Computed values

At the DFT-LDA level, a free-standing 2D crystal of ordered MoTe1.5S0.5 (#8) (2 layers) (remark: doubtful) shows an electron affinity of 4.8 eV.